## ferroelectric o-phase (Pca21) Hf0.5Zr0.5O2 (001) layer between two grounded Mo (110) contacts, film thickness 8 cation layers, ordered cations, bcc Mo constrained to the film's in-plane lattice, abrupt junctions, one domain, P vs. cubic fluorite, N inserted at the top interface at 1/2 per cation of the last plane
TASK on r2SCAN+rVV10 geometries results
remark: not checked against measurements; such voltages were far off in lab checks, mostly with the wrong sign
V_built-in (top-electrode minus bottom-electrode electron barrier, zero electric displacement): -0.02 V